Calculated properties

AgRb₂VO₄ (silver rubidium vanadium oxide) in I4̄2m, P = 2.5 GPa
functional: DFT (PBEsol)
volume: 17 Å³ per atom

intermetallic IrRhZnGa in F4̄3m
functional: optB86b-vdW
density of states within about 0.2 eV of the Fermi level: 0.256 states/eV per atom
mean Fermi velocity: 8.811 10⁵ m/s

LiTlS (lithium thallium sulfide) in P3m1, applied [0001]–[11̄00] shear of +1.12%
functional: r2SCAN+D4
static dielectric constant: 14

ScAl₂Si (scandium aluminum silicide) in Cmcm
functional: DFT (PBEsol)
volume: 17 Å³ per atom